DFT results

1. amorphous SiO2 with 4.1 OH per nm², reaction O-H* + MoOCl4 → O-MoOCl3* + HCl at a full inhibitor layer of (dimethylamino)trimethylsilane (bound by SiMe3(NMe2) + H* → SiC3H9* + C2H7N; 2.8 per nm²), 1.45 nm² cell, gas at 10 Pa: transition-state theory on HSE06-D3(BJ)//r2SCAN+rVV10 (remark: not checked against measurements; one patch of a glass that a learned potential made; the slab has a lower form; with estimated vibrations) lg(r_net / s⁻¹) per site, competing pathways excluded, T = 250 °C -18.0, lg(r_net / s⁻¹) per site, competing pathways excluded, T = 400 °C -14.2, lg(r_net / s⁻¹) per site, competing pathways excluded, T = 550 °C -11.8